* Li2GeSeS2 (space group Cc): AM05 computed band gap 1.9 eV